Within rev-vdW-DF2, WO<sub>2</sub>Cl* → WOCl* + O* on the Si-terminated tetragonal WSi<sub>2</sub>(112) surface (remark: the saddle has no imaginary mode on a rigid slab) is found to have a breaking W-O bond distance at the TS of 2.33 Å, a q<sub>Bader</sub>(ads) at the TS of -2.12 e and a zero-point vibrational energy correction to the forward reaction barrier of -0.03 eV.
Within rev-vdW-DF2, the reaction WOF2* → WF2* + O* on W(110) (remark: the barrier may be too low, as DFT didn't follow the whole path) is found to have a breaking W-O bond distance at the TS of 2.62 Å, a rigid-slab imaginary frequency at the first-order saddle point, given as a positive number of 16 cm⁻¹, a q<sub>Bader</sub>(ads) at the TS of -1.38 e and a zero-point vibrational energy correction to the forward reaction barrier of -0.02 eV.